Calculated properties

Within r2SCAN+rVV10, a vacuum-separated Hf0.5Zr0.5O2 (101) slab containing 8 cation planes and constructed from the non-centrosymmetric orthorhombic structure (space group Pca2_1) (polarization along c, alternating Hf and Zr planes, 2 O per 37 Å² cell on each surface replaced by 2 F each) (remark: not checked against measurements; it may have no barrier to the lower form; only metastable) is found to have an expansion (+) or contraction (−) of the 1–2 cation layer spacing relative to bulk (numbering starts at the face the polarization points toward) of 2.9 %, an expansion (+) or contraction (−) of the 2–3 cation layer spacing relative to bulk (numbering starts at the face the polarization points toward) of -3.7 %, an expansion (+) or contraction (−) of the 3–4 cation layer spacing relative to bulk (numbering starts at the face the polarization points toward) of -0.2 % and an expansion (+) or contraction (−) of the 5–6 cation layer spacing relative to bulk (numbering starts at the face the polarization points toward) of -1.1 %.